Calculated properties

Formula & System & Functional & Remark & Hirshfeld spin population of Sr, N↑ − N↓ [Bohr magnetons] & M_tot [Bohr magnetons] \\
\hline
one Sr atom on a substrate-free 1T-HfSe2 single layer with an isolated Se vacancy in the upper atomic plane of Se & landing site when arriving from above & r²SCAN+rVV10 & the spin state depends on the k-mesh & 0.01 & 2 \\